DFT results

A Pd atom occupying a Cu lattice site (Pd_Cu) in Cu₂CdGeS₃Te [Cm] (1/8 substitution) was studied in DFT (r2SCAN), where its unit-cell parameter a equals 8.039 Å, its lattice parameter b equals 7.942 Å, its lattice parameter c equals 6.733 Å, its mean dopant–neighbour distance over the 4 closest atoms equals 2.500 Å and its relative change in volume per atom equals 0.527 %.
Mg2Al2S2Se3 [P-3m1] was studied in HSE06+D3, where its unit-cell parameter a equals 3.803 Å, its lattice parameter c equals 15.79 Å, its crystallographic density D_x equals 3.390 g/cm3, its average nearest-neighbor distance equals 2.371 Å and its avg. interlayer spacing equals 15.79 Å.
Within r2SCAN+rVV10, an As atom occupying a Se lattice site (As_Se) (site 7 of 8) in Ta₂WMoSe₈ [P1] (1/16 substitution) is found to have a unit-cell parameter a of 3.387 Å, a lattice parameter b of 5.855 Å, a lattice parameter c of 13.37 Å, a mean dopant–neighbour distance over the 3 closest atoms of 2.544 Å and a relative change in volume per atom of -0.101 %.
Within DFT (r2SCAN), Se substituting for Cl (6-fold site) in CsLiCl2 [P4/nmm] (1 in 16) is found to have a unit-cell parameter a of 4.922 Å, a lattice parameter c of 9.542 Å, a mean nearest-neighbor distance d_NN of the dopant site of 2.550 Å and a relative change in volume per atom of 1.249 %.
CuAsO₄ [I4̄] was studied in hybrid DFT (HSE06), where its unit-cell parameter a equals 5.624 Å and its lattice parameter c equals 4.920 Å.
ZnSnPSb [Cc] was studied in DFT (PBEsol), where its unit-cell parameter a equals 8.422 Å, its lattice parameter b equals 8.423 Å, its lattice parameter c equals 7.258 Å, its crystallographic density D_x equals 5.323 g/cm3, its average nearest-neighbor distance equals 2.470 Å and its conventional-cell β equals 125.3 °.
A P atom occupying an O lattice site (P_O) (3-fold site) in tilasite (CaMgAsO₄F) (doped with 12.5% phosphorus) was studied in hybrid DFT (HSE06), where its unit-cell parameter a equals 6.826 Å, its lattice parameter b equals 9.122 Å, its lattice parameter c equals 7.376 Å, its mean nearest-neighbor distance d_NN of the dopant site equals 2.198 Å and its relative change in volume per atom equals 8.833 %.
Within hybrid DFT (HSE06), F substituting for O (next to 5 Li and 1 Ru) in Li3RuO4 [P2/c] (1 in 16) is found to have a unit-cell parameter a of 5.108 Å, a lattice parameter b of 5.828 Å, a lattice parameter c of 5.095 Å, a mean dopant–neighbour distance over the 6 closest atoms of 2.110 Å and a relative change in volume per atom of 0.250 %.